Computed values

hybrid DFT (HSE06) predicts that rhombohedral CsSbTe2 (R3m, No. 160) (+1.2% [0001]/[11-20] shear strain) has an average electron effective mass of 0.16 mₑ.
DFT (PBEsol) predicts that tetragonal Sc2Pt8P (P4/mmm, No. 123) has a formation enthalpy of -0.9 eV/atom.
PET-MAD-S 1.6+D3(BJ) (machine-learned potential) gives orthorhombic BaLuCuS2Te (Cmcm, No. 63) a formation enthalpy of -1.8 eV/atom.
DFT (r2SCAN) gives monoclinic Y2ScInN4 (C2, No. 5) a formation enthalpy of -1.5 eV/atom.
SCAN+rVV10 gives trigonal CdB2O3F2 (P31m, No. 157) a mean atomic volume of 9 Å³ per atom.
DFT (PBEsol) predicts that PdSn (Pnma) (-1.6% uniaxial strain along [010]) has a density of states within about 0.2 eV of the Fermi energy of 0.238 states/eV per atom.
DFT (r2SCAN) predicts that monoclinic Na4MgSi2Se6 (C2, No. 5) ([100] axis strained uniaxially by -2%) (remark: doubtful) has a hole eff. mass (directional harmonic avg.) of 1.353 mₑ.
r²SCAN+SOC gives monoclinic Y4AsSb2Se (P2/m, No. 10) a mean atomic volume of 27 Å³ per atom.
DFT (r2SCAN) gives orthorhombic RbCuCaS2 (Cmme, No. 67) a lowest ω_opt(Γ) (< 0 if imaginary) of -35.39 cm⁻¹.
PET-OMat-S (machine-learned potential) gives Ca2PH (P4/nmm) a C44 of 29.72 GPa, an isotropic Poisson ratio (VRH) of 0.238, an isotropic aggregate VP of 6.239 km s⁻¹, a polycrystalline transverse sound velocity of 3.656 km s⁻¹ and a Debye temperature from elastic wave velocities of 451.3 K.
GW (G0W0 from HSE06) predicts that tetragonal Cs2BaSrTe2F2 (P4mm, No. 99) (P = 4.5 GPa) has a calculated Eg^dir of 2.604 eV.
HISS predicts that monoclinic HfAu4Cd (C2/m, No. 12) (at the lattice parameters of HfAu4Zn) has a density of states within about 0.2 eV of the Fermi energy of 0.236 states/eV per atom.
SevenNet-l3i5 (machine-learned potential) gives Nb3Co2NiSi3 (P3m1) (+2% uniaxial strain along [0001], other dimensions held) a strain energy of 3.135 meV per atom and a stress along the uniaxial loading direction (positive for tension) of 3.266 GPa.
rMS-RPBEl gives orthorhombic Mo3Pt3Co2 (Pmm2, No. 25) (+1.5% [001]/[100] shear strain) a density of states within about 0.2 eV of the Fermi energy of 0.797 states/eV per atom, a spin polarization around the Fermi energy of -15.13 % and a maximum local spin moment of 1.706 μB.
r²SCANh gives rhombohedral CaBi2ZrO6 (R3, No. 146) a calculated VBM–CBM gap of 4.3 eV.
DFT-LDA gives tetragonal MgCu2HfTe4 (I-42m, No. 121) a calculated VBM–CBM gap of 0.9 eV.
hybrid DFT (HSE06) predicts that trigonal Eu2O2Se (P-3m1, No. 164) has a magnetic moment per atom of 2.4 μB per atom.
MACE-MPA-0 (machine-learned potential) gives orthorhombic TaNiSi2 (Cmcm, No. 63) (at the lattice parameters of ZrNiSi2) an incompressibility of 110 GPa.
DFT (PBEsol) gives triclinic LuSc5Se4O4 (P-1, No. 2) a density of states within about 0.4 eV of the Fermi energy of 0.273 states/eV per atom.
DFT (PBEsol) gives cubic PtAg3 (Pm-3m, No. 221) (P = 12 GPa) (remark: doubtful: the k-mesh, or the interpolation on it, may be too coarse) a density of states within about 0.2 eV of the Fermi energy of 0.308 states/eV per atom and an average electron speed at the Fermi level of 7.982 10⁵ m/s.
DFT (r2SCAN) gives rhombohedral Ga4BP5 (R3m, No. 160) (P = 3 GPa) an average electron effective mass of 0.24 mₑ.
rVV10 predicts that cubic Kr (Im-3m, No. 229) (P = 2 GPa) has a mean atomic volume of 35 Å³ per atom.
PBEsol+SOC gives rhombohedral RbPrSe2 (R-3m, No. 166) a magnetic moment per atom of 0.5 μB per atom.
MACE-MPA-0 (machine-learned potential) predicts that monoclinic LaCe2Sn3Bi6 (C2/m, No. 12) ([010] axis strained uniaxially by +2%) has a mean atomic volume of 30 Å³ per atom.